DFT results

non-crystalline InGaZnO4, O atom (bonded to 1 In, 2 Ga and 1 Zn; 2.87 Å from the defect) at an O vacancy (charge 0; the missing O was bonded to 1 Ga and 3 Zn; nearest metals Ga at 1.5 Å, Zn at 1.5 Å, Zn at 2.6 Å, Zn at 2.7 Å and Ga at 3.6 Å) by DFT (r2SCAN) (remark: not checked against measurements; a learned potential made the glass; with the core hole its sign may differ) → initial-state O 1s core-level binding energy shift relative to the O average in the defect-free film 0.38 eV, O 1s binding energy shift without final-state effects, relative to the same atom in the absence of the defect 0.09 eV